First-principles data

Calculations on hafnium at the antimony position (Hf(Sb)) in orthorhombic Sb₂Se₃ (substitutional on Wyckoff letter c (multiplicity 4), selenium coordination number 5, mean neighbour distance 2.84 Å) with HSE yield a nearest-neighbour Hf–Se distance, charge state +1 of 2.62 Å, an off-centre displacement of the Hf atom at charge +1 of 0.15 Å, a nearest-neighbour Hf–Se distance, charge state -1 of 2.73 Å and an off-centre displacement of the Hf atom at charge -1 of 0.42 Å.